DFT results

According to PBEsol, NbRh3 (Pm-3m) has a D(E) averaged from about 0.2 eV below to about 0.2 eV above EF of 0.550 states/eV per atom, a Fermi velocity averaged over the Fermi surface of 5.360 10⁵ m/s, a VRH shear modulus G of 165.5 GPa, an isotropic Young's modulus in the Voigt–Reuss–Hill (VRH) scheme of 415.7 GPa, a single-crystal elastic constant C11 of 447.1 GPa and a single-crystal elastic constant C12 of 202.6 GPa.
According to PBE+U, Cs2V2OF10 (P2/c) has a unit-cell edge length a of 6.912 angstrom, a lattice parameter b of 5.808 angstrom, a unit-cell parameter c of 15.51 angstrom and a lattice parameter β (conventional cell) of 103.0 degrees.
According to PBEsol, Ba3Hf2ZrO9 (P-3m1) has a ρ_calc of 7.654 g/cc, a ⟨dNN⟩ of 2.258 angstrom, a unit-cell edge length a of 5.900 angstrom, a unit-cell parameter c of 7.226 angstrom and a Zr-site bond length averaged over the 6 nearest neighbours of 2.089 angstrom.
At the LDA level, a sheet of GeSb2Se2Te2 (+2% uniaxial strain in its plane, at right angles to a shortest lattice vector, other dimensions held) (remark: doubtful) shows a CBM depth below vacuum of 4.2 eV.